Computed values

DFT (PBEsol) gives Cs2KHTe2O8 [C2/m] (remark: without LO-TO splitting) a highest Γ-point phonon frequency of 1495 1/cm. PBEsol+DMFT gives Z-phase CrNbN (under uniaxial strain of +0.5% in the [110] direction) a calculated band gap E_g of 0.0 eV. rVV10 predicts that C2H6Se6 [#14] (under uniaxial strain of -1.5% in the [010] direction, other dimensions fixed) has a calculated band gap E_g of 0.3 eV. LDA+U gives Ca2VO4 [I-42d] (spins ferromagnetic) a maximum local spin moment of 0.937 μ_B. PET-OMat-S (machine-learned potential) predicts that B20 chromium monogermanide has an atomic volume of 14 Å³/atom. PBEsol+DMFT gives W2Ni2S3Se5 [#156] (lattice fixed to that of Sn2W2S3Se5) a calculated band gap E_g of 0.0 eV. r2SCAN meta-GGA gives GaAlNb6C2 [#38] (ε_biax = +1% in the (010) plane) a first-shell Nb bond distance (max.) of 2.203 angstrom and an out-of-plane strain normal to (010) of -1.049 %. DFT-LDA predicts that MoTi3HfTe10 [#156] has a DOS within ~0.4 eV of E_F of 0.570 states/eV per atom.